We ran DFT (r2SCAN) on Ag$_2$SrAs$_2$ [I4/mmm, #139] and found that its PDOS(E$_F$) of strontium 4d orbitals per eV per atom of Sr is 0.30, its PDOS(E$_F$) of silver 4d orbitals per eV per atom of Ag is 0.060, its PDOS(E$_F$) of arsenic 4s orbitals per eV per atom of As is 0.062 and its PDOS(E$_F$) of arsenic 4p orbitals per eV per atom of As is 0.49. We ran DFT (r2SCAN) on GaLaSrO$_4$ [I4mm, #107] and found that its elastic modulus c$_{11}$ is 251 GPa, its elastic modulus c$_{12}$ is 84.7 GPa, its elastic modulus c$_{13}$ is 121 GPa, its elastic modulus c$_{33}$ is 248 GPa, its elastic modulus c$_{44}$ is 85.8 GPa and its elastic modulus c$_{66}$ is 87.7 GPa.